Simulation summary

A neutral vacancy on the tellurium sublattice (V<sub>Te</sub>) (next to 4 Te and 2 Y) in a sheet of lanthanum yttrium telluride LaYTe<sub>6</sub> (32-atom supercell, elemental reference states) was studied in AM05 (remark: doubtful: it includes the strain energy of another functional's geometry), where its formation energy E<sub>f</sub> equals 0.53 eV.

An ultrathin sheet of CdI2-type manganese iodide (N = 3 layers) was studied in DFT (LDA) (remark: not the ground state), where its magnetic moment per atom equals 1.67 Bohr magnetons per atom.

Within DFT-PBE, a slab model of the (100) surface of Mg<sub>3</sub>H<sub>2</sub>Cl<sub>4</sub> (approximately 7 Å thick, indexed in the unit cell of the ordered structure) is found to have an E<sub>vac</sub> − E<sub>CBM</sub> of 2.90 eV.

Within rev-vdW-DF2, the (001) surface of perovskite sodium magnesium fluoride in Pnma, No. 62 (film 8.0 angstroms in thickness) is found to have an E<sub>vac</sub> − E<sub>CBM</sub> of 2.35 eV.